First-principles data

SevenNet-0 (machine-learned potential) predicts that Sc3AlGe2Se2 (I4/mmm) (remark: doubtful) has a ΔH_mix relative to Sc₂GeSe (P4/mmm) and Al₂GeSe (P4/mmm) of 42.55 meV per atom. HSE06 predicts that ScAlGeSe (I-4m2, tetragonal) (remark: doubtful: it includes the strain energy of another functional's geometry) has a ΔH_mix relative to Sc₂GeSe (P4/mmm) and Al₂GeSe (P4/mmm) of 91.84 meV per atom.